Ti2CuAl4 [R3m] | HSE06 | density of states within about 0.2 eV of the Fermi level: 0.579 states/eV per atom
Ta7Mo, film, in (100) orientation,, t_film ≈ 9 Å, surface ∥ parent {110}_cubic, outermost Mo → Mn | HSE06 | density of states within about 0.2 eV of the Fermi level: 0.798 states/eV per atom
CaZn2Al2 (110) surface [P4/nmm], 6.2 Å thick film | r2SCAN (remark: doubtful) | density of states within about 0.2 eV of the Fermi level: 0.487 states/eV per atom
Pt2CuZn [I4/mmm] | r2SCAN+SOC | density of states within about 0.2 eV of the Fermi level: 0.360 states/eV per atom | mean Fermi velocity: 7.453 10⁵ m/s
La3RhPt2Sn3 (10-10) surface [P-62m], 6.6 Å thick film | PBEsol | density of states within about 0.2 eV of the Fermi level: 0.785 states/eV per atom
CrPtNi3 [C2/m], (100) surface, 6.3 Å film | HISS (remark: doubtful) | density of states within about 0.2 eV of the Fermi level: 0.556 states/eV per atom
ordered Hf0.75Ti0.25Bi [Pmmn], 2D slab, N = 2 layers | rVV10 (remark: doubtful) | density of states within about 0.2 eV of the Fermi level: 0.670 states/eV per atom
Ru2CoAl3 [P-3m1] | HSE06 | density of states within about 0.2 eV of the Fermi level: 0.292 states/eV per atom